DFT results

At the r²SCAN+rVV10 level, ScAlO3 [Pmc21] shows a formation energy per atom of -3.5 eV/atom. At the PBEsol+DMFT level, VPt3 [Pm-3m] (+2% [111] uniaxial strain) shows a largest long-lived d-shell local moment in the paramagnetic state of 1.377 μB, a maximum equal-time d-shell moment of 2.231 μB and a ratio of the quasiparticle effective mass to the band mass of 2.115. At the HSE level, Na3AgBr3I [Pm-3m] (remark: doubtful: the cell and its end members may not have kept one structure) shows an energy of mixing ΔE_mix (reference states: Na4Br3I and Ag4Br3I, both in space group Pm-3m) of 21.20 meV/atom. According to GGA-PBEsol, Ta2VCo2Ni [C2/m] has a lowest zone-center optical phonon frequency (negative if imaginary) of 104.8 1/cm. At the PET-MAD-S 1.6+D3(BJ) (machine-learned potential) level, Hg4SSe2Te [I-42m] shows an average volume per atom of 30 Å3/atom. According to r²SCAN, TiTa [Imma] has an average DOS within approximately ±0.2 eV of the Fermi level of 1.753 states/eV per atom, an average vF of 2.968 10⁵ m/s, a Drude ħω_p (rms average over x, y and z) of 5.553 eV and a directionally averaged resistivity–mean free path product of 6.033 10⁻¹⁶ Ω m². According to r²SCAN, Sr2CaGaN3 [P4/mmm] (remark: doubtful) has a lowest zone-center optical phonon frequency (negative if imaginary) of 48.05 1/cm. At the HSE06+D3(BJ) level, InSbS2Se [P21/m] shows an average volume per atom of 24 Å3/atom. At the PET-OMAD-S (machine-learned potential) level, Al2Ga2SnSb2Te [C2] shows a bulk modulus B of 45 GPa. At the GGA-PBEsol level, PdAuCuZn [Pmmm] shows a bulk resistivity at room temperature of 5 μΩ-cm. According to MS0, Al5As3Sb2 [R3m] (remark: doubtful) has an effective mass of electrons of 0.35 m_e. At the HSE level, Ca4PCl5 [C2/m] (-1% uniaxial strain along [100]) shows a calculated direct gap Eg,dir of 2.877 eV. According to r²SCAN, Y4FeRuNi2 [I4/mmm] (under biaxial strain of -2.25% in the (110) plane, other dimensions fixed) has a lowest zone-center optical phonon frequency (negative if imaginary) of 90.35 1/cm. At the PET-MAD-S 1.6 (machine-learned potential) level, SrPt2Al [R-3m] shows a formation energy per atom of -1.0 eV/atom. At the GGA-PBEsol level, TiTaNiAu [P4mm] shows an average volume per atom of 15 Å3/atom. At the DFT-LDA level, Cs4Br2IClF4 [Amm2] shows a formation energy per atom of -2.4 eV/atom.